compound  symmetry  case  functional  remark  result
cubic W  Im$\bar{3}$m  randomly located boron interstitial defects (B_i), 12.0 per 100 lattice sites, atoms at rest, averaged over directions  PBEsol + Kubo-Greenwood  not checked against measurements; spin-orbit coupling, which is left out, would probably raise it  residual resistivity ρ$_0$ 66.9 micro-ohm cm; specific residual resistivity of the defects ρ$_0$/c 5.6 μΩ cm per % of sites
hexagonal NbSi$_2$  P6$_2$22  atomic site-swapping disorder, long-range order parameter 0.90, where 1 is ordered and 0 random, atoms at rest, averaged over directions  PBEsol + Kubo-Greenwood  not checked against measurements  residual resistivity ρ$_0$ 151 micro-ohm cm
hexagonal Al$_3$Ir  P6$_3$/mmc  randomly distributed Ir_Al substitutional defects, 6.2 per 100 lattice sites, or 8% of the Al sites, atoms at rest, averaged over directions  PBEsol + Kubo-Greenwood  not checked against measurements; the perfect host distorts too; many defects may have changed form on relaxing  residual resistivity ρ$_0$ 170 micro-ohm cm; specific residual resistivity of the defects ρ$_0$/c 27 μΩ cm per % of sites
orthorhombic Si$_2$Ti  Fddd  randomly distributed Ti_Si substitutional defects, 2.9 per 100 lattice sites, or 4% of the Si sites, atoms at rest, averaged over directions  r²SCAN + Kubo-Greenwood on PBEsol geometries  not checked against measurements  residual resistivity ρ$_0$ 70.3 micro-ohm cm; specific residual resistivity of the defects ρ$_0$/c 25 μΩ cm per % of sites
Pt2Al3  P-3m1  antisite disorder, long-range order parameter 0.75, where 1 is ordered and 0 random, atoms at rest, averaged over directions  PBEsol + Kubo-Greenwood  not checked against measurements; spin-orbit coupling, which is left out, would probably raise it  residual resistivity ρ$_0$ 111 micro-ohm cm
cubic AlNi  Pm$\bar{3}$m  randomly distributed Al_Ni substitutional defects, 6.1 per 100 lattice sites, or 12% of the Ni sites, atoms at rest, averaged over directions  r²SCAN + Kubo-Greenwood on PBEsol geometries  not checked against measurements  residual resistivity ρ$_0$ 15.0 micro-ohm cm; specific residual resistivity of the defects ρ$_0$/c 2.4 μΩ cm per % of sites
cubic Al$_3$Sc  Pm$\bar{3}$m  randomly located aluminum vacancy defects (V_Al), 2.9 per 100 lattice sites, or 4% of the Al sites, atoms at rest, averaged over directions  r²SCAN + Kubo-Greenwood on PBEsol geometries  not checked against measurements  residual resistivity ρ$_0$ 29.7 micro-ohm cm; specific residual resistivity of the defects ρ$_0$/c 10 μΩ cm per % of sites
cubic Mo  Im$\bar{3}$m  randomly located hydrogen interstitial defects (H_i), 6.0 per 100 lattice sites, atoms at rest, averaged over directions  r²SCAN + Kubo-Greenwood on PBEsol geometries  not checked against measurements  residual resistivity ρ$_0$ 4.9 micro-ohm cm; specific residual resistivity of the defects ρ$_0$/c 0.82 μΩ cm per % of sites
orthorhombic NiSi  Pnma  randomly located hydrogen interstitial defects (H_i), 3.1 per 100 lattice sites, atoms at rest, averaged over directions  r²SCAN + Kubo-Greenwood on PBEsol geometries  not checked against measurements; the extrapolation to zero broadening is over 20% unsure; may be somewhat high, as the method gives the perfect crystal a resistivity too  residual resistivity ρ$_0$ 3.6 micro-ohm cm; specific residual resistivity of the defects ρ$_0$/c 1.2 μΩ cm per % of sites
Ta2Si  I4/mcm  randomly placed Si vacancies, 6.2 per 100 lattice sites, or 19% of the Si sites, atoms at rest, averaged over directions  PBEsol + Kubo-Greenwood  not checked against measurements; may be somewhat high, as the method gives the perfect crystal a resistivity too; spin-orbit coupling, which is left out, would probably raise it  residual resistivity ρ$_0$ 100 micro-ohm cm; specific residual resistivity of the defects ρ$_0$/c 16 μΩ cm per % of sites
trigonal NTa$_2$  P$\bar{3}$m1  randomly distributed C_N substitutional defects, 6.1 per 100 lattice sites, or 18% of the N sites, atoms at rest, averaged over directions  LDA + Kubo-Greenwood on PBEsol geometries  not checked against measurements; the extrapolation to zero broadening is over 20% unsure; may be somewhat high, as the method gives the perfect crystal a resistivity too  residual resistivity ρ$_0$ 4.0 micro-ohm cm; specific residual resistivity of the defects ρ$_0$/c 0.66 μΩ cm per % of sites
cubic Al  Fm$\bar{3}$m  randomly located nitrogen interstitial defects (N_i), 12.0 per 100 lattice sites, atoms at rest, averaged over directions  r²SCAN + Kubo-Greenwood on PBEsol geometries  not checked against measurements  residual resistivity ρ$_0$ 43.2 micro-ohm cm; specific residual resistivity of the defects ρ$_0$/c 3.6 μΩ cm per % of sites
tetragonal NW$_2$  I4$_1$/amd  randomly distributed Al_W substitutional defects, 12.0 per 100 lattice sites, or 18% of the W sites, atoms at rest, averaged over directions  LDA + Kubo-Greenwood on PBEsol geometries  not checked against measurements  residual resistivity ρ$_0$ 133 micro-ohm cm; specific residual resistivity of the defects ρ$_0$/c 11 μΩ cm per % of sites
hexagonal Co  P6$_3$/mmc  randomly located carbon interstitial defects (C_i), 6.2 per 100 lattice sites, begun with parallel moments, atoms at rest, averaged over directions, two spin channels in parallel  LDA + Kubo-Greenwood on PBEsol geometries  not checked against measurements; spin mixing could raise it; functionals differ widely on it  residual resistivity ρ$_0$ 26.8 micro-ohm cm; specific residual resistivity of the defects ρ$_0$/c 4.3 μΩ cm per % of sites
orthorhombic IrSi  Pnma  randomly located oxygen interstitial defects (O_i), 3.0 per 100 lattice sites, atoms at rest, averaged over directions  LDA + Kubo-Greenwood on PBEsol geometries  not checked against measurements; part may come from the host's own distortion  residual resistivity ρ$_0$ 199 micro-ohm cm; specific residual resistivity of the defects ρ$_0$/c 66 μΩ cm per % of sites
orthorhombic AlHf  Cmcm  randomly distributed Al_Hf substitutional defects, 6.2 per 100 lattice sites, or 12% of the Hf sites, atoms at rest, averaged over directions  LDA + Kubo-Greenwood on PBEsol geometries  not checked against measurements  residual resistivity ρ$_0$ 122 micro-ohm cm; specific residual resistivity of the defects ρ$_0$/c 20 μΩ cm per % of sites
tetragonal Pt$_2$Si  I4/mmm  randomly located platinum vacancy defects (V_Pt), 6.1 per 100 lattice sites, or 9% of the Pt sites, atoms at rest, averaged over directions  LDA + Kubo-Greenwood on PBEsol geometries  not checked against measurements; spin-orbit coupling, which is left out, would probably raise it; even the perfect host changes shape in PBEsol, so it may not keep this structure  residual resistivity ρ$_0$ 47.3 micro-ohm cm; specific residual resistivity of the defects ρ$_0$/c 7.8 μΩ cm per % of sites
HfN  Fm-3m  randomly placed C atoms on N sites, 12.0 per 100 lattice sites, or 24% of the N sites, atoms at rest, averaged over directions  LDA + Kubo-Greenwood on PBEsol geometries  not checked against measurements  residual resistivity ρ$_0$ 7.0 micro-ohm cm; specific residual resistivity of the defects ρ$_0$/c 0.58 μΩ cm per % of sites
cubic AlRu  Pm$\bar{3}$m  randomly distributed W_Al substitutional defects, 2.8 per 100 lattice sites, or 6% of the Al sites, atoms at rest, averaged over directions  PBEsol + Kubo-Greenwood  not checked against measurements  residual resistivity ρ$_0$ 13.4 micro-ohm cm; specific residual resistivity of the defects ρ$_0$/c 4.7 μΩ cm per % of sites
cubic AlLi  Fd$\bar{3}$m  randomly located aluminum vacancy defects (V_Al), 6.2 per 100 lattice sites, or 12% of the Al sites, atoms at rest, averaged over directions  r²SCAN + Kubo-Greenwood on PBEsol geometries  not checked against measurements; many defects may have changed form on relaxing  residual resistivity ρ$_0$ 127 micro-ohm cm; specific residual resistivity of the defects ρ$_0$/c 20 μΩ cm per % of sites
CoSi2  Fm-3m  randomly placed interstitial H atoms, 12.1 per 100 lattice sites, atoms at rest, averaged over directions  LDA + Kubo-Greenwood on PBEsol geometries  not checked against measurements; not fully relaxed  residual resistivity ρ$_0$ 15.2 micro-ohm cm; specific residual resistivity of the defects ρ$_0$/c 1.3 μΩ cm per % of sites
tetragonal Si$_2$W  I4/mmm  randomly distributed P_Si substitutional defects, 12.2 per 100 lattice sites, or 18% of the Si sites, atoms at rest, averaged over directions  r²SCAN + Kubo-Greenwood on PBEsol geometries  not checked against measurements; over 15% unsure, as the sampled cells differ; the extrapolation to zero broadening is over 20% unsure; the host has few or slow carriers, so it may be off severalfold  residual resistivity ρ$_0$ 30.8 micro-ohm cm; specific residual resistivity of the defects ρ$_0$/c 2.5 μΩ cm per % of sites
Ti  P63/mmc  randomly placed P atoms on Ti sites, 12.0 per 100 lattice sites, atoms at rest, averaged over directions  r²SCAN + Kubo-Greenwood on PBEsol geometries  not checked against measurements; the lattice partly rebuilt itself on relaxing; a cell changed shape, which a film might not allow  residual resistivity ρ$_0$ 184 micro-ohm cm; specific residual resistivity of the defects ρ$_0$/c 15 μΩ cm per % of sites
amorphous Rh80Al20  -  melt-quenched, atoms at rest  r²SCAN + Kubo-Greenwood on PBEsol geometries  this method missed its lab check on glasses; one sample is partly crystalline; a learned potential made the glass  residual resistivity 95.9 micro-ohm cm